DFT results

[HSEsol] OsGaAl (Fdd2): volume = 13.6 Å³/atom
[r2SCAN with the coupling to phonons] Ba4O3 (R-3m, No. 166): Sommerfeld coefficient γ in r2SCAN, with any correction for spin-orbit coupling = 9.44 mJ/(mol K²)
[self-consistent phonons (a learned potential corrected by r2SCAN, on DFT's structure as the potential relaxed it when warm)] Hg2Ag3AsI4 (I-4m2, No. 119), temperature: 600: lowest static frequency in the superlattice at 600 K by SCPH in a potential corrected to r2SCAN = -7 cm⁻¹, static frequency of the softest mode that doubles the cell at 600 K by SCPH in a potential corrected to r2SCAN = -7 cm⁻¹, static frequency of the lowest optical mode at Γ at 600 K by SCPH in a potential corrected to r2SCAN = 16 cm⁻¹, static frequency of the lowest optical mode at Γ, if it's polar, at 600 K by SCPH in a potential corrected to r2SCAN = 16 cm⁻¹, anharmonicity σ at 600 K by SCPH in a potential corrected to r2SCAN = 0.56, vibrational free energy at 600 K by SCPH in a potential corrected to r2SCAN = -292.1 meV per atom
[r²SCAN] Ta2Mg5CaO2N6 (Pc, No. 7), NSP calculation: formation energy = -1.66 eV/atom
[r2SCAN+rVV10] KCs2SbF6 (I4/m, No. 87), (114) slab: surface energy = 0.21 J/m2
[r²SCAN] Sc3P2S (P-3m1, No. 164), (01-12) slab: surface energy = 0.79 J/m2
[r²SCAN] BiSc3N (Pm-3m, No. 221), (100) slab: surface energy = 0.81 J/m2
[an index that was given by hand] IrOsBaB2 (I-4m2, No. 119), gap: HSE06, wavelength: 248, period: 100, width: 30, height: 150 (remark: with an index that was given by hand): wire-grid extinction ratio at 248 nm = 65.1 dB, film's refractive index n at 248 nm = 2.76, film's extinction coefficient k at 248 nm = 1.60